{"formula": "zinc-blende ZnS(110) with 1 ML of H₂S (one per surface Zn), one-third dissociated into SH and H", "case": "band of the wag of SH2 bonded to Zn (mixed with the rock of SH2 bonded to Zn; the lower in wavenumber of 2 such; one mode per cell) at the reacting site after the step S-H* + SiMe3(NMe2) → S-SiMe3* + HNMe2, lateral cell size 1.2 nm²", "xc": "PBEsol", "remark": "not checked against measurements; the product may have lower forms", "integrated IR absorption intensity per cell, polarised along the surface normal [km/mol]": 0.1}
{"formula": "β-phase Si₃N₄ (0001) surface functionalized with chlorine at 6.0 atoms/nm² and NH at 6.0 groups/nm²", "case": "etch step (*N)SiCl3 + HCl(g) + H2O(g) → *NH + H2O(g) + SiCl4(g) (HCl breaking the last Si-N back bond, with H2O as the proton's relay; once the site has reacted with 2 HCl), periodic slab with a lateral area of 1.50 nm²", "xc": "rev-vdW-DF2//r2SCAN+rVV10", "remark": "not checked against measurements; includes the strain of a crowded layer", "pre-reaction coadsorption energy of the two molecules (negative values indicate binding) [eV]": -0.61, "ΔE_rxn with reactants and products at infinite separation [eV]": -0.97, "ΔE (separated reactants → adsorbed products) [eV]": -1.81, "energy cost of releasing both volatile products from the surface into the gas phase [eV]": 0.84}
{"formula": "an extra Ir atom in borosilicate glass with four B to 15 Si", "case": "mean over cells' lowest sites", "xc": "r2SCAN+rVV10 on r2SCAN geometries", "remark": "not checked against measurements; the glass is a bond-switching model", "E(+/2+) - E_VBM [eV]": 1.11, "E(0/+) - E_VBM [eV]": 2.16, "E(-/0) - E_VBM [eV]": 4.19}
{"formula": "O vacancy near the interface of a-Al₂O₃ on ML WSe₂", "case": "layer: amorphous Al₂O₃, distance from interface 1: 2.1 Å, bonded atoms: 3 Al", "xc": "HSE06+D3(BJ)", "remark": "one site in one model; one charge is only metastable; not converged with the cell's size; a lower structure may be missing; this method missed its lab check", "+2/+1 transition energy above the valence-band top of single-layer WSe₂ [eV]": 2.10, "(+2/+1) CTL below the CBM of monolayer WSe₂ [eV]": -0.35, "trap energy ET − EV for the +2/+1 transition, with respect to the a-Al₂O₃ valence band [eV]": 4.48, "CTL (+2/+1) depth below the a-Al₂O₃ CBM [eV]": 0.96}
{"formula": "ordered Mg₀.₅Zn₀.₅Se", "sg": "P4̄m2", "case": "bismuth incorporated on the selenium sublattice (BiSe), ordered phase of the alloy", "xc": "DD-RSH-CAM", "remark": "spin-orbit coupling matters here, and is left out; this method missed its lab check", "E(+/3+) - E_VBM [eV]": 0.83, "E_CBM - E(+/3+) [eV]": 2.93, "E(0/+) - E_VBM [eV]": 1.47, "E_CBM - E(0/+) [eV]": 2.29, "E(-/0) - E_VBM [eV]": 2.20, "E_CBM - E(-/0) [eV]": 1.55}
{"formula": "Nb-Al compound NbAl₃", "sg": "I4/mmm", "case": "lanthanum incorporated on the aluminum sublattice (LaAl), most favorable crystallographically distinct site, rich conditions limited only by the pure elements or spontaneous vacancies, no other intermetallics or compounds included", "xc": "r2SCAN", "remark": "not checked against measurements", "solution energy of La under Nb-rich conditions, relative to bulk La [eV]": 2.80, "solution energy of La under Al-rich conditions, relative to bulk La [eV]": 3.45}
{"formula": "hafnon (HfSiO₄)", "case": "defect pair of silicon on the hafnium site and the oxygen vacancy (SiHf–VO), charge -2, atom: Hf with 7 O at 2.03 to 2.34 Å, 2.2 Å from the defect", "xc": "HSE06 ΔSCF on r2SCAN geometries", "remark": "such values missed their lab check, which had only other elements; the frozen core may make Hf's shifts 10 to 20% too large", "Hf 4f XPS chemical shift relative to the defect-free host [eV]": -1.27}
{"formula": "polar orthorhombic Hf₀.₅Zr₀.₅O₂ (space group 29) with cation-site Be at 3.12% and compensating O vacancies on 1.56% of the O sublattice", "case": "Zr₁₆Hf₁₅BeO₆₃ SQS (one configuration), (111) film strained biaxially by -2%, collective polarization reversal with role reversal of polar and spacer layers", "xc": "LDA", "remark": "the same calculation in r2SCAN+rVV10 missed its lab check; real films switch at far lower fields", "intrinsic Ec from the steepest slope of the path (forward) [MV/cm]": 10.2, "Ec (intrinsic, max. path slope, backward) [MV/cm]": 6.6}
{"formula": "a-Ga-Zn-O (cation ratio Ga:Zn = 1:1)", "case": "11 O atoms (those within 4 Å of the defect) at interstitial H (charge -1; as H on metal; nearest metals Zn at 1.7 Å, Ga at 1.8 Å, Zn at 3.1 Å, Zn at 3.2 Å and Ga at 3.2 Å)", "xc": "r2SCAN", "remark": "not checked against measurements; a learned potential made the glass; usually not the lowest form at this charge; without the cell's charged background, about 0.2 eV higher per unit of positive charge", "mean O 1s binding energy shift in the initial-state approximation, relative to the same atoms without the defect [eV]": -0.29}
{"formula": "monoclinic HfO2", "sg": "P21/c", "case": "W on Hf's site next to Zr on Hf's site, charge +1, spin 1/2, about C1 symmetry, nucleus: Hf with 7 O at 2.04 to 2.28 Å, 3.41 Å from the atom with the most spin", "xc": "DD-PBE0 on HSE06 geometries", "remark": "hardly checked against measurements for such a metal; the isotropic part lacks core polarization", "A_iso(¹⁷⁷Hf) [MHz]": 7.47, "dipolar ¹⁷⁷Hf hyperfine coupling constant T (A∥ = a_iso + 2T) [MHz]": 0.67}
{"formula": "B–O bond cleavage in B(OH)₂-OSi(OH)₃ (a borosilicate glass cluster model) by H₃PO₄ in aqueous solution", "case": "1 extra explicit H2O, etchant concentration 1 mol/L, stepwise via adduct", "xc": "ωB97M-V/SMD//B3LYP-D4", "remark": "this method missed its lab check", "free energy of the pre-reaction complex with respect to the isolated reactants at 25 °C [kJ mol⁻¹]": 7.9, "free energy of the B–O bond-forming transition state TS1 relative to the isolated reactants at 25 °C [kJ mol⁻¹]": 40.9, "ΔGIM relative to the sum of the isolated reactants (adduct intermediate, T = 25 °C) [kJ mol⁻¹]": 40.1, "relative Gibbs energy of TS2 (B-O cleavage and H transfer, 25 °C, separated reactants = 0) [kJ mol⁻¹]": 49.8, "Gibbs free energy change from the separated reactants to the product complex at 25 °C [kJ mol⁻¹]": 19.1}
{"formula": "tetragonal PbZr₀.₅Ti₀.₅O₃(001) thin film (space group P4mm) with palladium (001) top and bottom electrodes shorted together", "case": "16 cation planes thick, ending in (Zr,Ti)O2 below and PbO above, ordered alloy, fcc Pd strained to fit the film, single domain, polarized away from the top interface, planes counted from the interface that the polarization points away from", "xc": "r2SCAN+rVV10", "remark": "not checked against measurements; an interface reacted", "DOS(EF) of cation plane 1 [per eV per cation]": 0.068, "DOS(EF) of cation plane 2 [per eV per cation]": 0.015, "DOS(EF) of cation plane 3 [per eV per cation]": 0.0017, "DOS(EF) of cation plane 4 [per eV per cation]": 0.00061, "DOS(EF) of cation plane 5 [per eV per cation]": 8.6e-05, "DOS(EF) of cation plane 6 [per eV per cation]": 3e-05}